First-principles data

Task: estimate the DFT (PBEsol) result for the Au4Al3 (110) surface in I4/mmm (4.9 Å film).
Answer: DOS within ~0.2 eV of E_F 0.340 states/eV per atom

Task: estimate the PET-OMat-S (machine-learned potential) result for La4PtPd3 in Pmm2.
Answer: formation energy per atom -0.92 eV per atom

Task: estimate the DFT (PBEsol) result for a P substitutional on Te in MgY2Te4 in I41/amd (1 in 16).
Answer: ΔE_sub 1.50 eV

Q: What does HISS+SOC give for the MgCdSTe (11-20) surface in R3m (4.3 Å film)?
A: The CBM depth below vacuum is 3.00 eV.

Q: What does r2SCAN meta-GGA give for Ta2NbW6Al3 in Immm?
A: The formation energy per atom is 0.13 eV per atom.

Q: What does PET-MAD-S 1.6 (machine-learned potential) give for Ti6CuGa2 in P-62m?
A: The elastic modulus C44 is 65.91 GPa, the ν (Hill average) is 0.283, the polycrystalline longitudinal sound velocity is 5.818 km s⁻¹, the aggregate shear-wave velocity V_S is 3.199 km s⁻¹ and the Debye temperature from elastic constants is 420.2 K.

Q: What does DFT (PBEsol) give for a Bi substitutional on Hg in HgZn2Se3 in Cc (1 in 6) (remark: doubtful)?
A: The ΔE_sub is 1.25 eV.

Q: What does r2SCAN meta-GGA give for a Rb substitutional on Ba in barium silicide in P4332 (1 in 8)?
A: The cell length a is 6.737 angstrom, the ⟨d_NN⟩ (dopant site, 8-fold coordination) is 3.437 angstrom and the per-atom volume change ΔV/V_0 is 0.051 %.

Q: What does r2SCAN meta-GGA give for the BaPd4Ge4 (100) surface in I4/m (8.6 Å film)?
A: The surface energy is 0.69 J/m^2.

Q: What does r2SCAN meta-GGA give for neutral Mg on the Ir site in Mg3La3Ir2Au in P31m (27-atom cell, from the pure elements) (remark: doubtful: it includes the strain energy of another functional's geometry)?
A: The defect formation enthalpy ΔH_f is 2.50 eV.

Q: What does GLLB-SC give for zinc telluride in R-3m?
A: The reciprocal of the direction-averaged inverse hole effective mass is 0.406 m0.
Experiment gives ZnTe (zinc blende, F-43m) a hole mass of 0.6 m_e (single value).

Q: What does HSE06 hybrid DFT give for the La2PtAl (11-20) surface in R3m (11.3 Å film)?
A: The calculated band gap is 0.00 eV.

Q: What does DFT-LDA give for the K2NaIrH6 (110) surface in Fm-3m (11.3 Å film) (remark: doubtful: it includes the strain energy of another functional's geometry)?
A: The surface energy is 0.51 J/m^2.

Task: estimate the vdW-DF-C09 result for Cs substituting for Rb in Rb2MnBr4 in I4/mmm (1 in 8) (remark: doubtful: it includes the strain energy of another functional's geometry).
Answer: ΔE_sub -0.24 eV

Q: What does HSEsol give for an Al substitutional on Fe in BaLa2FeS5 in I4/mcm (1 in 4) (remark: doubtful)?
A: The calculated widest gap in the density of states around E_F is 0.731 eV.

Q: What does HSE06 hybrid DFT give for stannite copper cadmium germanium selenide in I-42m (remark: doubtful)?
A: The calculated widest gap in the density of states around E_F is 0.863 eV.
When it is measured, the band gap is 1.29 eV (stannite, 300 K, indirect).